Tl-doped 4H-SiC (P6₃mc, 1.3×10²¹ cm⁻³, 2.78% of C sites substituted) (charge-neutral periodic doping, hexagonal site bonded to 4 silicon atoms, cell fixed to the undoped r2SCAN lattice, dopant site symmetry 3m, no spin-orbit interaction) was studied in r2SCAN (remark: not checked against measurements; another form is close in energy, and other methods may prefer it), where its calculated ε̄_p(maj) − EV of the in-gap Tl p level, majority spin equals 1.50 eV, its calculated lower edge of the majority-spin Tl p in-gap level relative to the valence band maximum equals 1.00 eV, its calculated top of the majority-spin Tl p level in the gap above the valence band edge equals 2.18 eV, its degree of filling of the majority-spin thallium p level in the forbidden gap equals 93 % and its Tl projection of the majority-spin Tl p-like in-gap band equals 31 %.